Calculations on B$_{2}$SeS (R-3m, #166) with r2SCAN+rVV10 yield a volumetric mass density of 3.68 g/cm3.